Calculated properties

InGaZnO4 in the amorphous state, O atom (bonded to 2 In and 1 Ga at 1.95 to 2.13 Å), melt-quench model no. 8, without defects
functional: r²SCAN with semicore states
remark: such values missed their lab check; a learned potential made the glass
quadrupole coupling C_Q of ¹⁷O: 2.89 MHz